{"compound": "Ga4Al12As15Te", "space_group": "I-43m", "method": "DFT-r2SCAN", "magnetic moment per atom [μB per atom]": 0.00}
{"compound": "Cs(H2S)(SeH)", "space_group": "Pnma, #62", "method": "DFT-HSE06", "computed minimum direct band gap [eV]": 4.06, "computed fundamental gap including spin–orbit effects [eV]": 3.94, "density [g cm⁻³]": 2.80, "ΔE vs. competing phases [meV per atom]": -4}
{"compound": "YCdPSe", "space_group": "P3m1, #156", "method": "r2SCAN+rVV10", "density [g cm⁻³]": 5.14, "ΔE vs. competing phases [meV per atom]": 25, "cohesive energy per atom [eV/atom]": 4.26}
{"compound": "GeSi4As", "space_group": "R-3m, #166", "method": "r2SCAN+D4", "exfoliation energy [meV Å⁻²]": 92.2, "exfoliation energy without dispersion correction [meV Å⁻²]": 78.6}
{"compound": "Tb7BiO12", "space_group": "Pa-3, #205", "method": "DFT-HSE06", "E_f [eV/atom]": -3.35}
{"compound": "Be2GaAlSbAsTe2", "space_group": "P21, #4", "method": "r2SCAN+rVV10", "E_f [eV/atom]": -0.38}
{"compound": "CuBe5", "space_group": "F-43m, #216", "method": "MS2", "computed band gap E_g [eV]": 0.00}
{"compound": "K3Ca12Bi4Se3I3Br6", "space_group": "Pm-3n, #223", "method": "DFT-HSE06", "computed minimum direct band gap [eV]": 2.26}
{"compound": "Hf6C5O", "space_group": "C2/m, #12", "method": "DFT-r2SCAN", "E_f [eV/atom]": -1.42}
{"compound": "Cd3Ga3SbSi2O14 (10-10)", "space_group": "P321, #150", "method": "DFT-PBEsol", "surface energy σ [J m⁻²]": 0.88}
{"compound": "Ni4In2RhRuO12", "space_group": "R3, #146", "method": "DFT-r2SCAN", "maximum local magnetic moment [Bohr magnetons]": 1.43, "magnetization [T]": 0.17, "abs(P(E_F)) [%]": 100}
{"compound": "Ga4SnSb2Te", "space_group": "I-42m, #121", "method": "r2SCAN+rVV10", "modulus of rigidity [GPa]": 30, "tensile modulus [GPa]": 76}
{"compound": "LiF", "space_group": "Pnma, #62", "method": "DFT-HSE06", "computed minimum direct band gap [eV]": 10.69, "measured": "LiF (Fm-3m): band gap = 13.6 eV (direct, at zone centre)"}
{"compound": "Li2IrO3 (331)", "space_group": "C2/m, #12", "system": "slab: large", "method": "the study of adsorption in HSE06 (starting from r2SCAN's structures)", "CO adsorption energy (HSE06) [eV]": -2.35}
{"compound": "SrCu4As2", "space_group": "R-3m, #166", "system": "slab: large", "method": "DFT-r2SCAN", "remark": "−0.95 eV and −0.51 eV on other faces", "r²SCAN adsorption energy of H [eV]": -0.35}
{"compound": "KZnAs", "space_group": "P63/mmc, #194", "method": "DFT-r2SCAN", "modulus of rigidity [GPa]": 26, "tensile modulus [GPa]": 64}
{"compound": "W8MnAl", "space_group": "P4/m, #83", "method": "DFT-r2SCAN", "E_f [eV/atom]": 0.09}
{"compound": "NaTa12Nb4W5TeSe", "space_group": "Amm2, #38", "method": "DFT-r2SCAN", "magnetic moment per atom [μB per atom]": 0.00}
{"compound": "KW2O4F5", "space_group": "P2/c, #13", "method": "G0W0 with the Bethe-Salpeter equation (from r2SCAN)", "remark": "estimated for the indirect exciton, with the direct one at 4.20 eV", "computed optical bandgap at the G0W0/BSE level [eV]": 3.17}
{"compound": "YMoN2", "space_group": "Pnma, #62", "method": "DFT-r2SCAN", "density [g cm⁻³]": 7.36, "ΔE vs. competing phases [meV per atom]": -57, "cohesive energy per atom [eV/atom]": 6.14, "density of states at the Fermi level [per eV per atom]": 0.08}
{"compound": "Tl2Cd31Be7S40", "space_group": "P1, #1", "method": "r2SCANh", "E_f [eV/atom]": -0.84}
{"compound": "BiAlTeO6", "space_group": "P-31c, #163", "method": "DFT-r2SCAN", "E_f [eV/atom]": -1.83}
{"compound": "MgGeP2", "space_group": "I-42d", "system": "Li on Mg's site", "method": "the study of a defect (r2SCAN, against HSE06's band edges, with one trapped carrier's self-interaction removed)", "defect formation energy at mid-gap under the most favorable growth conditions [eV]": 0.71}
{"compound": "K3Pd8Hg", "space_group": "P63/mmc, #194", "method": "DFT-r2SCAN", "modulus of rigidity [GPa]": 32, "tensile modulus [GPa]": 84}